When KNiBr3 (space group P63/mmc) (compare: mixture) is calculated with RPBE, the volume calculated with the RPBE functional is 32.15 Å3/atom, the RPBE formation energy is -0.907 eV/atom and the maximum atomic moment m_max at the RPBE level is 1.43 μB. We ran RPBE on GaBiO3 (space group #8) (compare: mixture) and found that its volume calculated with the RPBE functional is 14.38 Å3/atom and its RPBE formation energy is -1.340 eV/atom.